Computed values

Task: estimate the ωB97X-D3(BJ) result for the gas-phase oxidative addition Ru(CO)3 + H2O → RuH(OH)(CO)3.
Answer: ΔS<sub>r</sub>(T = 298 K, P = 1 bar) -149.4 J/(mol K) and zero-point energy correction to the reaction enthalpy 5.1 kJ mol⁻¹

Q: What does r2SCAN + Landauer transport give for the Σ93 (825)[11-2] symmetric tilt grain boundary in fcc Ir (remark: this method missed its lab check; may not be converged)?
A: The area-specific resistance is 0.653 fΩ m², the average reflection probability R is 56.9 % and the specific Landauer conductance (per unit area) is 0.8707 ×10¹⁵ S/m².

Q: What does transition-state theory on RPBE//r2SCAN+rVV10 give for the reaction Ge2H6(g) + H* → GeH3* + GeH4(g) (exchange with a surface group; the molecule's Ge atom gives one of its own H atoms to the leaving group, and takes the surface's) at a surface Ge atom on H-covered Ge(001)-2×1 (2.56 nm² cell) (remark: not checked against measurements)?
A: The log10 r (r in s⁻¹ per free site), from the gas phase at 1 Torr and 300 °C is -11.3, the log10 r (r in s⁻¹ per free site), from the gas phase at 1 Torr and 400 °C is -9.1 and the log10 r (r in s⁻¹ per free site), from the gas phase at 1 Torr and 500 °C is -7.5.

Task: estimate the harmonic transition-state theory on RPBE//rev-vdW-DF2 result for CH<sub>3</sub>(ads) → CH<sub>2</sub>(ads) + H(ads) on Si-terminated TaSi<sub>2</sub>(10-12).
Answer: log10 of the forward rate coefficient in s⁻¹ at 200 °C 5.5, log10 of the forward rate coefficient in s⁻¹ at 300 °C 6.8 and log10 of the forward rate coefficient in s⁻¹ at 400 °C 7.7

Q: What does r2SCAN + Boltzmann transport with a constant relaxation time give for LuNi<sub>2</sub>B<sub>2</sub>C [I4/mmm] (crystal structure from r2SCAN) (remark: this method missed its lab check on Hall coefficients for a constant mean free path)?
A: The ordinary Hall coefficient for B ∥ a and ω<sub>cτ</sub> ≪ 1 at 295 K (R<sub>H</sub> < 0 for electrons) is -1.44 ×10⁻¹⁰ m³/C, the low-field ordinary R<sub>H</sub> (295 K, H ∥ c) is -1.57 ×10⁻¹⁰ m³/C and the orientationally averaged weak-field ordinary Hall coefficient at 295 K is -1.49 ×10⁻¹⁰ m³/C.

Q: What does r2SCAN+rVV10 give for one Ca atom on free-standing monolayer h-BN with a single N vacancy (remark: this method missed its lab check)?
A: The binding energy at the most stable site, relative to the free atom (positive = bound) is 1.45 eV, the relative energy of the permeation transition state (reference: isolated atom) is 2.07 eV, the ΔE at the most stable site vs. bulk Ca is 0.79 eV, the energy change on moving one Ca atom from the bulk to the transition state for crossing the sheet is 4.30 eV, the energy of the most strongly bound site measured from the adatom state on the pristine sheet is -1.26 eV and the energy of the penetration transition state referenced to the adatom on the pristine sheet is 2.26 eV.

Task: estimate the CCSD(T)//ωB97X-D3(BJ) result for gaseous SeH(tBu) (name: (tert-butyl)hydridoselenium).
Answer: vertical ionisation energy (VIE) 8.66 eV

Task: estimate the rev-vdW-DF2 result for the band of the C-C stretch of CH bonded to two C and Hf (2 modes per cell) at the reacting site after the step O-H* + HfCp(NMe2)3 → O-Hf(C5H5)(NMe2)2* + HNMe2 on α-cristobalite SiO<sub>2</sub>(101) surface with 4.9 single silanol groups per nm² (simulation cell of 1.6 nm²) (remark: such values missed their lab check in r2SCAN+rVV10; the product may have lower forms).
Answer: intensity-weighted ⟨ν̃_harm⟩ 1364 cm-1

Task: estimate the DFT (LDA) result for charge-compensated Mo-doped monoclinic ZrO<sub>2</sub> (P21/c) with Mo on 12.5% of the metal sites and metal vacancies on 6.25% of the metal sites (σ = 0, single SQS configuration, Zr<sub>26</sub>Mo<sub>4</sub>O<sub>64</sub>) (remark: not checked against measurements).
Answer: ε<sub>∞</sub> (mean) 5.59

Q: What does rev-vdW-DF2 give for the surface reaction CHNH_ads → CH_ads + NH_ads over Co(0001) (remark: not checked against measurements)?
A: The reaction energy E<sub>rxn</sub>, non-interacting separate adsorbates is -0.45 eV.

Q: What does DFT (r2SCAN) give for O on C's site in a stack of monoclinic HfO2(001) between Ti3AlC(001) electrodes (2.1 Å inside the electrode from interface 1, at a site bonded to 6 Ti, 7.5×10¹³ per cm²) (remark: one site in one model; not checked against measurements)?
A: The formation energy at the electrode's Fermi level (against O2 molecules and graphite) is -3.51 eV.

Q: What does r2SCAN+rVV10 give for a polar o-phase (Pca21) Hf<sub>0.5</sub>Zr<sub>0.5</sub>O<sub>2</sub> (111) film with 5 layers of metal ions and vacuum on both sides (polarization along c, alternating Hf and Zr planes, 1 O per 45 Å² cell on each surface replaced by 2 Cl each) (remark: not checked against measurements)?
A: The E<sub>rel</sub> of the parent crystal (reference: bulk monoclinic P21/c) is 38.7 meV per cation.